{"compound": "Zr3TiZn8 (0001)", "space_group": "#160", "system": "3 Zn termination above Zr, Zn and Ti", "method": "r2SCAN", "electron work function [eV]": 4.6}
{"compound": "Heusler Fe2VGa (100)", "system": "VGa termination above 2 Fe", "method": "r2SCAN", "electron work function [eV]": 4.4}
{"compound": "NiRu3Al4 (011)", "space_group": "#47", "system": "RuAl termination above RuAl and RuAl", "method": "r2SCAN", "electron work function [eV]": 4.2}
{"compound": "CaCu5-type lanthanum pentanickel (10-11)", "system": "Ni termination above Ni and Ni", "method": "r2SCAN", "electron work function [eV]": 4.2, "measured": "LaNi5 (phase not stated): work function 3.47 eV (1200 to 1450 K, thermionic, at maximum emission current, thermionic emission)"}
{"compound": "L21 Ni2ZrAl (100)", "system": "ZrAl termination above 2 Ni", "method": "r2SCAN", "electron work function [eV]": 3.8}
{"compound": "La2Cu2In (100)", "space_group": "#127", "system": "La termination above Cu", "method": "r2SCAN", "electron work function [eV]": 2.7}
{"compound": "HfMnSi (100)", "space_group": "#62", "system": "half a plane of Hf termination above Mn", "method": "r2SCAN", "electron work function [eV]": 3.5}
{"compound": "Y2RuPt (100)", "space_group": "#123", "system": "half a plane of RuPt termination above 2 Y", "method": "r2SCAN", "electron work function [eV]": 4.1}
{"compound": "La3CS2 (001)", "space_group": "#70", "system": "La2S2 termination above S", "method": "r2SCAN", "electron work function [eV]": 2.3}
{"compound": "SrNi2Al9", "space_group": "P6/mmm", "system": "(10-10) surface, ending in half a plane of SrAl over 2 Al", "method": "r2SCAN", "electron work function [eV]": 3.6}
{"compound": "eta-Nb3Fe3N (110)", "system": "half a plane of Fe termination above 2 Nb", "method": "r2SCAN", "electron work function [eV]": 3.8}
{"compound": "Mn2FeGe3 (110)", "space_group": "#65", "system": "half a plane of MnGe termination above Ge", "method": "r2SCAN", "electron work function [eV]": 4.5}
{"compound": "ZnBeGe2N4", "space_group": "I-4", "system": "(101) surface, ending in half a plane of Zn over N", "method": "r2SCAN", "electron work function [eV]": 5.4}
{"compound": "PuPd (100)", "space_group": "#62", "system": "Pd termination above Pu", "method": "r2SCAN", "electron work function [eV]": 3.6}
{"compound": "D023 MnPd3", "space_group": "I4/mmm", "system": "(101) surface, ending in Pd over Pd, Pd, Pd and Pd", "method": "r2SCAN", "electron work function [eV]": 4.8}
{"compound": "EuCuAs (10-12)", "space_group": "#194", "system": "CuAs termination above 2 Eu", "method": "r2SCAN", "electron work function [eV]": 3.3}
{"compound": "YMgTl (10-10)", "space_group": "#189", "system": "YMgTl termination above Mg", "method": "r2SCAN", "electron work function [eV]": 3.6}
{"compound": "Mo3S4 (01-1)", "space_group": "#2", "system": "S termination above S and 2 S", "method": "r2SCAN", "electron work function [eV]": 4.6}
{"compound": "copper(I) hexafluoroantimonate (100)", "space_group": "#225", "system": "F termination above CuSbF4", "method": "r2SCAN", "electron work function [eV]": 5.9}
{"compound": "Zr5Sn3P (0001)", "space_group": "#193", "system": "ZrP (out of Zr2P) termination above Zr3Sn3", "method": "r2SCAN", "electron work function [eV]": 3.9}
{"compound": "URhIn (10-10)", "space_group": "#189", "system": "half a plane of URhIn termination above In", "method": "r2SCAN", "electron work function [eV]": 3.4}
{"compound": "Ba2Ir3PdSb4 (100)", "space_group": "#115", "system": "BaIr2Sb2 termination above BaIrPdSb2", "method": "r2SCAN", "electron work function [eV]": 3.7}
{"compound": "SrPdGe2Si (001)", "space_group": "#107", "system": "half a plane of Sr termination above Pd", "method": "r2SCAN", "electron work function [eV]": 2.4}
{"compound": "YFe2B2 (101)", "space_group": "#139", "system": "half a plane of Y termination above Fe", "method": "r2SCAN", "electron work function [eV]": 3.2}
{"compound": "Mn2Co4GaSi (0001)", "space_group": "#166", "system": "half a plane of Ga termination above Co", "method": "r2SCAN", "electron work function [eV]": 4.6}
{"compound": "Nb6O", "space_group": "C2/m", "system": "(010) surface, ending in half a plane of Nb2O over 2 Nb", "method": "r2SCAN", "electron work function [eV]": 3.6}
{"compound": "Zr3NbC4", "space_group": "R-3m", "system": "(01-18) surface, ending in Zr3NbC4 over Zr3NbC4", "method": "r2SCAN", "electron work function [eV]": 3.7}
{"compound": "SrCaZnIn (100)", "space_group": "#216", "system": "ZnIn termination above SrCa", "method": "r2SCAN", "electron work function [eV]": 4.1}
{"compound": "InTe5", "space_group": "Cm", "system": "(100) surface, ending in Te over Te and Te", "method": "r2SCAN+rVV10", "electron work function [eV]": 5.0}
{"compound": "Ba3GaO (010)", "space_group": "#62", "system": "half a plane of Ba termination above BaGa", "method": "r2SCAN+rVV10", "electron work function [eV]": 2.2}
{"compound": "LaCo3Ga2", "space_group": "P6/mmm", "system": "(10-10) surface, ending in 2 Co over 2 Ga", "method": "r2SCAN", "electron work function [eV]": 4.1}
{"compound": "HfMoP (11-20)", "space_group": "#189", "system": "half a plane of Mo termination above 3 P", "method": "r2SCAN", "electron work function [eV]": 4.2}